{"formula": "ScSi(001)/Gd2O3(110) interface", "xc": "r2SCAN+rVV10", "remark": "this method failed a lab check: work of separation", "work of separation [J/m²]": 1.58}
{"formula": "CuAu(101)/wurtzite-structured GaN(10−10) interface", "xc": "r2SCAN+rVV10", "remark": "this method failed its lab check", "work of separation [J/m²]": 1.68, "work of adhesion (at most twice the metal's surface energy) [J/m²]": 1.68, "contact angle [degrees]": 79}
{"formula": "ZrOS(110)/GaAs(110) interface", "xc": "r2SCAN+rVV10", "work of separation [J/m²]": 1.22, "shortest distance across [Å]": 2.42, "interface dipole [eV]": -0.16}
{"formula": "MgO(100)/MnF2(110) interface", "xc": "r2SCAN+rVV10", "work of separation [J/m²]": 1.05, "shortest distance across [Å]": 1.93, "interface dipole [eV]": -1.60}
{"formula": "MnS(100)/Ca2Si(001) interface", "xc": "r2SCAN+rVV10", "work of separation [J/m²]": 1.09, "shortest distance across [Å]": 2.47, "interface dipole [eV]": 0.85}
{"formula": "Cu3Sn(001)/TeO3(11-20) interface", "xc": "r2SCAN+rVV10", "remark": "this method failed a lab check: work of separation", "work of separation [J/m²]": 2.31}
{"formula": "P-3m1 SrZn2As2(0001) on P-3m1 Ge2Sb2Te5(0001)", "xc": "r2SCAN+rVV10", "work of separation [J/m²]": 0.49, "shortest distance across [Å]": 2.84, "interface dipole [eV]": 0.52}
{"formula": "Mg3Sb2(10-11)/CdSnP2(110) interface", "xc": "r2SCAN+rVV10", "work of separation [J/m²]": 0.70, "shortest distance across [Å]": 2.45, "interface dipole [eV]": -1.39}
{"formula": "Cu3Sn(001)/MgPd(110) interface", "xc": "r2SCAN+rVV10", "work of separation [J/m²]": 2.22, "shortest distance across [Å]": 2.56, "contact potential [eV]": 0.46}
{"formula": "Pt2Si(112)/tetragonal BaTiO3(110) interface", "xc": "r2SCAN+rVV10", "remark": "this method failed a lab check: work of separation", "work of separation [J/m²]": 1.29}
{"formula": "Pnma Sb2S3(100) on F-43m ZrCoBi(110)", "xc": "r2SCAN+rVV10", "work of separation [J/m²]": 1.69, "shortest distance across [Å]": 2.23, "interface dipole [eV]": 0.77}
{"formula": "YScO3(100)/RuSb2(110) interface", "xc": "r2SCAN+rVV10", "work of separation [J/m²]": 0.69, "shortest distance across [Å]": 2.07, "interface dipole [eV]": -0.69}